{"formula": "amorphous phase of In-Ga-Zn-O with 1:1:2 cation stoichiometry", "case": "O atom (bonded to 2 In and 1 Zn; 3.87 Å from the defect) at interstitial H (charge +1; as a hydroxyl; nearest metals Ga at 2.5 Å, Zn at 2.6 Å, Zn at 2.6 Å, Ga at 2.7 Å and In at 2.7 Å)", "xc": "LAK on r2SCAN geometries", "remark": "such values missed their lab check; a learned potential made the glass", "quadrupole coupling C_Q of ¹⁷O [MHz]": 5.00}
{"formula": "amorphous phase of In-Ga-Zn-O with 1:3:2 cation stoichiometry", "case": "O atom (bonded to 2 Ga; 3.97 Å from the defect) at interstitial H (charge -1; as H on metal; nearest metals Zn at 1.7 Å, Zn at 1.7 Å, Zn at 2.4 Å, Zn at 3.1 Å and In at 3.1 Å)", "xc": "LAK on r2SCAN geometries", "remark": "such values missed their lab check; a learned potential made the glass; usually not the lowest form at this charge", "quadrupole coupling C_Q of ¹⁷O [MHz]": 4.44}
{"formula": "amorphous indium-gallium oxide (3:1 In:Ga)", "case": "O atom (bonded to 4 In; 3.67 Å from the defect) at an O vacancy (charge 0; the missing O was bonded to 3 In; nearest metals In at 1.7 Å, In at 2.0 Å, In at 2.1 Å, In at 3.7 Å and In at 3.7 Å)", "xc": "LAK on r2SCAN geometries", "remark": "such values missed their lab check; a learned potential made the glass; the structure isn't a minimum in HSE06; it may ionize in a larger cell", "quadrupole coupling C_Q of ¹⁷O [MHz]": -2.23}
{"formula": "amorphous In-Ga-Zn oxide (In:Ga:Zn = 10:1:1)", "case": "O atom (bonded to 3 In and 1 Zn at 2.09 to 2.31 Å), defect-free, quenched sample 4", "xc": "DFT (r2SCAN)", "remark": "such values missed their lab check; a learned potential made the glass", "quadrupole coupling C_Q of ¹⁷O [MHz]": 3.22, "field-gradient asymmetry η": 0.06}
{"formula": "amorphous InGaZnO4 of low density (5.53 g/cm³)", "case": "O atom (bonded to 1 In, 1 Ga and 1 Zn at 1.81 to 2.15 Å), defect-free, quenched sample 7", "xc": "r2SCAN with semicore states", "remark": "such values missed their lab check; a learned potential made the glass; the sign means little, as η is near 1", "quadrupole coupling C_Q of ¹⁷O [MHz]": -4.53}
{"formula": "amorphous form of Ga₂O₃", "case": "O atom (bonded to 3 Ga; 2.76 Å from the defect) at an O vacancy holding two H (charge +2; as one H on metal and a hydroxyl; the missing O was bonded to 4 Ga; nearest metals Ga at 1.8 Å, Ga at 2.1 Å, Ga at 2.2 Å, Ga at 2.4 Å and Ga at 3.3 Å)", "xc": "DFT (r2SCAN)", "remark": "such values missed their lab check; a learned potential made the glass", "quadrupole coupling C_Q of ¹⁷O [MHz]": 6.77, "field-gradient asymmetry η": 0.26}
{"formula": "amorphous In-Ga-Zn oxide (In:Ga:Zn = 3:1:1)", "case": "O atom (bonded to 4 In; 2.93 Å from the defect) at an O vacancy holding one H (charge -1; as H on metal; the missing O was bonded to 3 In and 1 Ga; nearest metals Ga at 1.7 Å, In at 2.4 Å, In at 2.6 Å, In at 2.9 Å and In at 3.4 Å)", "xc": "LAK on r2SCAN geometries", "remark": "such values missed their lab check; a learned potential made the glass; it may ionize in a larger cell; metals trap two of the electrons, and in HSE06 such forms are almost never as stable as charge +1; includes a lasting rearrangement of the glass", "quadrupole coupling C_Q of ¹⁷O [MHz]": 2.72}
{"formula": "amorphous indium-zinc oxide (5:1 In:Zn)", "case": "O atom (bonded to 4 In; 3.35 Å from the defect) at an O vacancy holding two H (charge 0; as two H on metals; the missing O was bonded to 3 In; nearest metals In at 2.0 Å, In at 2.1 Å, In at 2.3 Å, In at 2.8 Å and In at 3.3 Å)", "xc": "HSE06 on r2SCAN geometries", "remark": "such values missed their lab check; a learned potential made the glass; the sign means little, as η is near 1", "quadrupole coupling C_Q of ¹⁷O [MHz]": 3.11}
{"formula": "amorphous phase of In-Ga-Zn-O with 4:1:1 cation stoichiometry", "case": "O atom (bonded to 2 In and 1 Zn; to 3 In and 1 Zn without the defect; 2.56 Å from the defect) at interstitial H (charge -1; as H on metal; nearest metals In at 1.8 Å, In at 2.5 Å, In at 2.9 Å, Zn at 3.3 Å and Zn at 3.5 Å)", "xc": "LAK on r2SCAN geometries", "remark": "such values missed their lab check; a learned potential made the glass; usually not the lowest form at this charge; includes a lasting rearrangement of the glass", "quadrupole coupling C_Q of ¹⁷O [MHz]": -3.70}
{"formula": "amorphous indium-zinc oxide (1:3 In:Zn)", "case": "O atom (bonded to 2 In and 2 Zn; 3.41 Å from the defect) at an O vacancy (charge 0; the missing O was bonded to 1 In and 3 Zn; nearest metals Zn at 1.7 Å, Zn at 1.9 Å, In at 2.2 Å, Zn at 2.4 Å and Zn at 3.1 Å)", "xc": "LAK on r2SCAN geometries", "remark": "such values missed their lab check; a learned potential made the glass; it may ionize in a larger cell", "quadrupole coupling C_Q of ¹⁷O [MHz]": 0.76}
{"formula": "amorphous gallium-zinc oxide (5:1 Ga:Zn)", "case": "O atom (bonded to 3 Ga; 3.35 Å from the defect) at an O vacancy (charge +2; the missing O was bonded to 1 Ga and 2 Zn; nearest metals Ga at 2.3 Å, Zn at 2.9 Å, Ga at 2.9 Å, Zn at 2.9 Å and Ga at 3.3 Å)", "xc": "HSE06 on r2SCAN geometries", "remark": "such values missed their lab check; a learned potential made the glass", "quadrupole coupling C_Q of ¹⁷O [MHz]": 5.88}
{"formula": "amorphous In-Ga-Zn oxide (In:Ga:Zn = 4:2:3)", "case": "O atom (bonded to 3 In; 3.11 Å from the defect) at an O vacancy holding one H (charge -1; as H on metal; the missing O was bonded to 1 In, 1 Ga and 1 Zn; nearest metals Zn at 1.8 Å, In at 1.8 Å, In at 2.8 Å, In at 2.9 Å and Ga at 3.1 Å)", "xc": "DFT (r2SCAN)", "remark": "such values missed their lab check; a learned potential made the glass; metals trap two of the electrons, and in HSE06 such forms are almost never as stable as charge +1", "quadrupole coupling C_Q of ¹⁷O [MHz]": 3.56, "field-gradient asymmetry η": 0.34}
{"formula": "amorphous gallium-zinc oxide (1:5 Ga:Zn)", "case": "O atom (bonded to 4 Zn; 3.25 Å from the defect) at an O vacancy (charge 0; the missing O was bonded to 4 Zn; nearest metals Zn at 1.6 Å, Zn at 1.7 Å, Zn at 1.7 Å, Zn at 1.9 Å and Zn at 3.7 Å)", "xc": "DFT (r2SCAN)", "remark": "such values missed their lab check; a learned potential made the glass", "quadrupole coupling C_Q of ¹⁷O [MHz]": 4.62, "field-gradient asymmetry η": 0.54}
{"formula": "amorphous In-Ga-Zn oxide (In:Ga:Zn = 1:1:4)", "case": "O atom (bonded to 1 In, 1 Ga and 2 Zn; 3.00 Å from the defect) at an O vacancy holding two H (charge +2; as one H on metal and a hydroxyl; the missing O was bonded to 1 Ga and 2 Zn; nearest metals Ga at 1.8 Å, Zn at 1.9 Å, Zn at 2.9 Å, Ga at 3.3 Å and Zn at 3.4 Å)", "xc": "HSE06 on r2SCAN geometries", "remark": "such values missed their lab check; a learned potential made the glass", "quadrupole coupling C_Q of ¹⁷O [MHz]": 4.03}
{"formula": "amorphous phase of In-Ga-Zn-O with 2:1:1 cation stoichiometry", "case": "O atom (bonded to 1 In, 1 Ga and 2 Zn; 3.07 Å from the defect) at interstitial H (charge -1; as H on metal; nearest metals Zn at 1.6 Å, Zn at 1.7 Å, In at 2.6 Å, Ga at 2.9 Å and Zn at 3.2 Å)", "xc": "LAK on r2SCAN geometries", "remark": "such values missed their lab check; a learned potential made the glass; usually not the lowest form at this charge; includes a lasting rearrangement of the glass", "quadrupole coupling C_Q of ¹⁷O [MHz]": 2.54}
{"formula": "amorphous phase of In-Ga-Zn-O with 3:1:2 cation stoichiometry", "case": "O atom (bonded to 3 In and 1 Zn at 2.12 to 2.24 Å), defect-free, quenched sample 7", "xc": "HSE06 on r2SCAN geometries", "remark": "such values missed their lab check; a learned potential made the glass", "quadrupole coupling C_Q of ¹⁷O [MHz]": -3.15}
{"formula": "amorphous phase of In-Ga-Zn-O with 2:1:3 cation stoichiometry", "case": "O atom (bonded to 2 In and 2 Zn; 2.78 Å from the defect) at an O vacancy (charge 0; the missing O was bonded to 1 In and 2 Zn; nearest metals In at 1.2 Å, Zn at 2.3 Å, Zn at 2.4 Å, In at 3.0 Å and Zn at 3.1 Å)", "xc": "HSE06 on r2SCAN geometries", "remark": "such values missed their lab check; a learned potential made the glass; includes a lasting rearrangement of the glass", "quadrupole coupling C_Q of ¹⁷O [MHz]": 3.15}
{"formula": "amorphous indium-gallium oxide (1:5 In:Ga)", "case": "O atom (bonded to 3 Ga; 3.06 Å from the defect) at an O vacancy holding one H (charge -1; as H on metal; the missing O was bonded to 3 Ga; nearest metals Ga at 2.1 Å, Ga at 2.2 Å, Ga at 2.3 Å, Ga at 3.1 Å and Ga at 3.7 Å)", "xc": "HSE06 on r2SCAN geometries", "remark": "such values missed their lab check; a learned potential made the glass; metals trap two of the electrons, and in HSE06 such forms are almost never as stable as charge +1; includes a lasting rearrangement of the glass", "quadrupole coupling C_Q of ¹⁷O [MHz]": 5.34}
{"formula": "amorphous In-Ga oxide (In:Ga = 1:2)", "case": "O atom (bonded to 2 In and 2 Ga; 3.71 Å from the defect) at an O vacancy holding one H (charge -1; as H on metal; the missing O was bonded to 4 In; nearest metals In at 2.0 Å, In at 2.1 Å, In at 2.2 Å, In at 2.8 Å and Ga at 3.3 Å)", "xc": "LAK on r2SCAN geometries", "remark": "such values missed their lab check; a learned potential made the glass; metals trap two of the electrons, and in HSE06 such forms are almost never as stable as charge +1", "quadrupole coupling C_Q of ¹⁷O [MHz]": 2.93}
{"formula": "amorphous phase of In-Ga-Zn-O with 2:2:1 cation stoichiometry", "case": "O atom (bonded to 1 In, 1 Ga and 1 Zn; to 2 In and 1 Ga without the defect; 3.59 Å from the defect) at interstitial H (charge -1; as a hydroxyl; nearest metals Ga at 2.4 Å, In at 2.6 Å, In at 2.6 Å, In at 2.6 Å and In at 2.9 Å)", "xc": "HSE06 on r2SCAN geometries", "remark": "such values missed their lab check; a learned potential made the glass; it may ionize in a larger cell; metals trap two of the electrons, and in HSE06 such forms are almost never as stable as charge +1", "quadrupole coupling C_Q of ¹⁷O [MHz]": 5.20}
{"formula": "amorphous phase of In-Ga-Zn-O with 5:1:6 cation stoichiometry", "case": "O atom (bonded to 1 In and 2 Zn; 3.39 Å from the defect) at an O vacancy holding two H (charge 0; as two H on metals; the missing O was bonded to 2 In and 1 Ga; nearest metals Ga at 1.8 Å, In at 2.1 Å, Zn at 3.0 Å, In at 3.2 Å and Zn at 3.4 Å)", "xc": "HSE06 on r2SCAN geometries", "remark": "such values missed their lab check; a learned potential made the glass; includes a lasting rearrangement of the glass", "quadrupole coupling C_Q of ¹⁷O [MHz]": 4.67}
{"formula": "amorphous gallium-zinc oxide (2:1 Ga:Zn)", "case": "O atom (bonded to 1 Ga and 2 Zn at 1.82 to 1.96 Å), defect-free, quenched sample 2", "xc": "DFT (r2SCAN)", "remark": "such values missed their lab check; a learned potential made the glass", "quadrupole coupling C_Q of ¹⁷O [MHz]": 6.02, "field-gradient asymmetry η": 0.42}
{"formula": "amorphous phase of In-Ga-Zn-O with 1:4:1 cation stoichiometry", "case": "O atom (bonded to 4 Ga; 3.02 Å from the defect) at interstitial H (charge +1; as a hydroxyl; nearest metals Ga at 2.4 Å, Ga at 2.5 Å, Ga at 2.6 Å, Ga at 2.6 Å and In at 2.7 Å)", "xc": "DFT (r2SCAN)", "remark": "such values missed their lab check; a learned potential made the glass", "quadrupole coupling C_Q of ¹⁷O [MHz]": -2.46, "field-gradient asymmetry η": 0.18}